Q: What does optB88-vdW//rev-vdW-DF2 give for the reaction HI* → H* + I* on Mo(110) precovered with 2.3 acac per nm² (1.75 nm² cell, acac: acetylacetonate) (remark: the same calculation in rev-vdW-DF2 missed its lab check on clean surfaces' barriers; the layer rearranges into a higher form than its reference, and a lower one may exist; the layer has a lower arrangement that the search missed; the saddle is mainly another motion than the bond's breaking)?
A: The reverse activation barrier from the separately adsorbed products is 3.16 eV.